Simulation summary

Within AM05, tetragonal Ca-Ag-Ga compound Ca₃Ag₂Ga [P4/mmm] is found to have an E_f of -0.3 eV atom⁻¹. Within DFT-PBEsol, orthorhombic Sc₃GeTe₂ [Immm] (remark: without LO-TO splitting) is found to have a maximum zone-center phonon frequency (no LO-TO splitting) of 250 1/cm. Within PET-OMAD-S (machine-learned potential), trigonal Ti-Ru-Al compound Ti₂RuAl₃ [P3m1] is found to have a cell volume per atom of 16 A^3/atom. tetragonal Ti-Nb-Mo-Al compound TiNbMoAl [P4mm] was studied in MACE-MPA-0 (machine-learned potential), where its cell volume per atom equals 17 A^3/atom. Within DFT (LDA), Ga4PBiSb2 [Pmm2] is found to have a B0 of 59 GPa. Within r2SCAN+D4, orthorhombic Mg₂Cd₃Se₂Te₃ [Imm2] (pressurized to 2 GPa) is found to have a calculated minimum direct energy gap of 1.660 eV. Within DFT-PBEsol, trigonal tantalum zirconium vanadium nitride Ta₂ZrV₂N₅ [P3m1] is found to have a density of electronic states g(E) within roughly 0.2 eV on either side of the Fermi level of 0.252 states/eV per atom, a Hill-averaged shear modulus GH of 218.8 GPa, a VRH Young's modulus of 534.9 GPa, an elastic constant C11 of 585.4 GPa, an elastic constant C12 of 188.3 GPa and an elastic constant C13 of 135.4 GPa. tetragonal Cu-In-Sn compound CuInSn [P4₂/mmc] was studied in DFT-PBEsol, where its cell volume per atom equals 21 A^3/atom. Within DFT-PBEsol, hexagonal copper magnesium arsenide CuMgAs [P6₃mc] (remark: without LO-TO splitting) is found to have a maximum zone-center phonon frequency (no LO-TO splitting) of 298 1/cm. monoclinic In₄PN₂Sb [Pm] was studied in mBEEF, where its calculated VBM–CBM gap equals 0.0 eV. Within PET-MAD-S 1.6 (machine-learned potential), Mg4RhCu3 [P4/mmm] is found to have a B0 of 85 GPa. tetragonal Nb-Mo compound Nb₂Mo₃ [I4/mmm] was studied in r2SCAN+D3(BJ)+SOC, where its density of electronic states g(E) within roughly 0.2 eV on either side of the Fermi level equals 0.518 states/eV per atom. Within rVV10, trigonal Zr₃STe₅ [P3m1] is found to have a lowest Γ-point phonon frequency excluding acoustic modes (imaginary reported as negative) of 20.05 1/cm. Within r2SCAN-L, rhombohedral Lu₂SiSe [R3̄m] is found to have a calculated VBM–CBM gap of 0.0 eV. Ag2CuPSe4 [I-4] was studied in MACE-MPA-0 (machine-learned potential), where its E_f equals -0.1 eV atom⁻¹. monoclinic barium triselenide [C2/m] was studied in DFT-r2SCAN, where its E_f equals -1.1 eV atom⁻¹. orthorhombic RbH₂I [Pmmn] was studied in r2SCAN+D3(BJ) (remark: doubtful), where its hole conductivity effective mass (directional harmonic mean) equals 1.835 m_0. tetragonal sodium zinc aluminum oxide NaZn₂AlO₄ [I4̄2m] was studied in DFT-HSE06, where its calculated VBM–CBM gap equals 3.9 eV. cubic tin silicide Sn₅Si₃ [P4̄3m] was studied in SOGGA (remark: without LO-TO splitting), where its maximum zone-center phonon frequency (no LO-TO splitting) equals 330 1/cm. Within DFT (LDA), tetragonal Ti-Pt-Au compound TiPtAu₂ [P4/mmm] is found to have a net spin moment of 0.3 μ_B/atom. tetragonal CsRbBr₂F₂ [I4mm] was studied in r2SCAN+D3(BJ), where its static relative permittivity equals 8. Within DFT-PBEsol, rhombohedral potassium azide [R3̄m] is found to have a static relative permittivity of 4. As measured, KN3 (I4/mcm) has a static permittivity of 6.9. Within DFT-r2SCAN, tetragonal hafnium niobium tungsten oxide HfNb₂WO₁₀ [P4mm] (remark: without LO-TO splitting) is found to have a maximum zone-center phonon frequency (no LO-TO splitting) of 1008 1/cm. cubic Hf-Pt-Ni-Zn compound HfPtNiZn [F4̄3m] (biaxially strained by +2% in the (111) plane) was studied in DFT-HSE06, where its density of electronic states g(E) within roughly 0.2 eV on either side of the Fermi level equals 0.457 states/eV per atom, its average Fermi velocity equals 6.400 10⁵ m/s, its elastic strain energy equals 10.70 meV atom⁻¹ and its average in-plane stress (tensile positive) equals 5.270 GPa.